Calculated properties

Compound  Symmetry  Case  Method  Drude plasma frequency [eV]
Hg3 Li5  P63/mcm  -  r2SCAN, from the optical spectrum  5.38
CaY3Te4  Pm-3m  -  r2SCAN, from the optical spectrum  4.94
Ac2 Sr1 Te7  Cmmm  -  r2SCAN+rVV10, from the optical spectrum  5.06
Li4H3  P-3m1  -  r2SCAN, from the optical spectrum  3.16
Ge1 Li1 Mg1 Pd1  F-43m  -  r2SCAN, from the optical spectrum  6.44
sudburyite (palladium antimonide)  P63/mmc  -  r2SCAN, from the optical spectrum  6.85
Ni2 Sb2 Sr1  I4/mmm  -  r2SCAN+rVV10, from the optical spectrum  4.70
Li1 Nb1 S4 Ta1  P2/m  wavelength: 633, thickness: 10  r2SCAN, from the optical spectrum  4.24